- H-containing N_C complex near the SiO2/4H-SiC(11-20) interface, 2.4 Å from interface 1, 4H-SiC side: r²SCAN (remark: one site in one model; involves a charge that breaks a bond of the interface's own; the passivant doesn't stay bonded at the defect; not checked against measurements) binding energy (positive if bound) relative to interstitial H 6.8 Å into the 4H-SiC (Fermi level at mid-gap of 4H-SiC) 3.04 eV, binding energy (positive if bound) relative to interstitial H 6.8 Å into the 4H-SiC (Fermi level at the CBM of 4H-SiC) 0.94 eV